compound, case, theory, remark, result
clean GaAs(001) with the c(4×4)β reconstruction, "reaction NH3(g) → NH2* + H* (dissociative adsorption) at the two atoms of one dimer (bare As and bare As), dimer located midway along its block, lateral cell area 1.28 nm²", r²SCAN+rVV10, -, zero-point correction to the activation barrier (from the adsorbed state) -0.14 eV; zero-point correction to the transition-state energy (relative to the separated reactants) -0.10 eV; zero-point correction to the adsorption energy before reaction 0.04 eV
amorphous SiO2 with a surface OH density of 4.1 nm⁻², "reaction (O)2Al(OiPr)* + H2O → (O)2Al(OH)* + iPrOH (co-reactant's ligand exchange; following O-H* + AlMe2(OiPr) → O-AlMe(OiPr)* + CH4 and then O-H* + O-AlMe(OiPr)* → (O)2Al(OiPr)* + CH4; the grafted Al is bonded to two O, one OH and one Si of the surface), slab area 1.45 nm² per cell", r²SCAN+rVV10, one patch of a glass that a learned potential made, zero-point correction to the activation barrier (from the adsorbed state) -0.08 eV; zero-point correction to the transition-state energy (relative to the separated reactants) 0.01 eV; zero-point correction to the reaction energy (from the separated reactants to the separated products) 0.03 eV
Si(100)-2×1 with the dangling bond of every dimer atom saturated by one Cl, "etch step (*Si)2(*SiCl)SiCl + HCl(g) → (*Si)2SiCl2 + *SiHCl (HCl breaking the Si-Si dimer bond; doped with As; As in place of a subsurface Si, two bonds from the site), supercell cross-section 1.18 nm²", r²SCAN+rVV10, "a state is metallic, and so sensitive to the k-mesh", zero-point correction to the activation barrier (from the adsorbed state) -0.05 eV; zero-point correction to the transition-state energy (relative to the separated reactants) -0.04 eV; zero-point correction to the adsorption energy before reaction 0.01 eV
hydroxylated β-Ga2O3(010) with a terminal-OH coverage of 5.8 per nm² and a bridging-OH coverage of 5.8 per nm², "reaction O-SnBr3* + H2O → O-SnBr2(OH)* + HBr (co-reactant's ligand exchange; following O-H* + SnBr4 → O-SnBr3* + HBr; the grafted Sn is bonded to one O and two OH of the surface), periodic surface cell, 1.37 nm²", r²SCAN+rVV10, the saddle covers only part of the step, zero-point correction to the activation barrier (from the adsorbed state) -0.06 eV; zero-point correction to the transition-state energy (relative to the separated reactants) 0.09 eV
Ge(100)-2×1 with the dangling bond of every dimer atom saturated by one H, "etch step (*Ge)2(*GeH)Ge(OH) + H2O(g) + NH3(g) → (*Ge)(*GeH)Ge(OH)2 + *GeH + NH3(g) (H2O breaking the Ge-Ge back bond, with NH3 as the proton's relay), supercell cross-section 1.28 nm²", r²SCAN+rVV10, -, zero-point correction to the activation barrier (from the adsorbed state) -0.13 eV; zero-point correction to the transition-state energy (relative to the separated reactants) 0.03 eV; zero-point correction to the co-adsorption energy of both molecules before reaction 0.16 eV; zero-point correction to the reaction energy (from the separated reactants to the separated products) -0.01 eV
β-phase Si3N4(0001) at coverages of 6.0 NH2 nm⁻² and 6.0 NH nm⁻², "reaction Si-N-H* + BCl3 → Si-N-BCl2* + HCl (next cycle's ligand exchange; following N-H* + SiCl4 → N-SiCl3* + HCl and then N-SiCl3* + NH3 → N-SiCl2(NH2)* + HCl and then N-SiCl2(NH2)* + NH3 → N-SiCl(NH2)2* + HCl and then N-SiCl(NH2)2* + NH3 → N-Si(NH2)3* + HCl; the grafted Si is bonded to one NH of the surface), slab area 1.50 nm² per cell", r²SCAN+rVV10, -, zero-point correction to the activation barrier (from the adsorbed state) -0.04 eV; zero-point correction to the transition-state energy (relative to the separated reactants) 0.06 eV; zero-point correction to the adsorption energy before reaction 0.10 eV; zero-point correction to the reaction energy (from the separated reactants to the separated products) -0.10 eV
otherwise clean GaN(10-10), "reaction GaCl3(g) + NH2* → NH(GaCl2)* + HCl(g) (exchange with a surface group; the two bonds swap partners) at a surface Ga atom, a neighbouring N bears H, 1.32 nm² cell", r²SCAN+rVV10, the saddle covers only part of the step, zero-point correction to the activation barrier (from the adsorbed state) -0.04 eV; zero-point correction to the transition-state energy (relative to the separated reactants) 0.05 eV
4H-SiC(11-20) surface covered with H atoms, "reaction NH3(g) + H* → NH2* + H2(g) (exchange with a surface group; the two bonds swap partners) at a surface Si atom, slab area 1.07 nm² per cell", r²SCAN+rVV10, -, zero-point correction to the activation barrier (from the adsorbed state) -0.07 eV; zero-point correction to the transition-state energy (relative to the separated reactants) -0.05 eV; zero-point correction to the adsorption energy before reaction 0.02 eV; zero-point correction to the reaction energy (from the separated reactants to the separated products) -0.19 eV